DFT results

TaTi₂O₆ (P4₂/mnm, No. 136); SevenNet-l3i5 (machine-learned potential) (remark: without LO-TO splitting); highest zone-center phonon frequency: 701 cm⁻¹
Rb₂TeO₂F₄ (I4/m, No. 87), (101) facet, slab thickness = 5.1 Å; HISS+SOC; ionization potential: 8.20 eV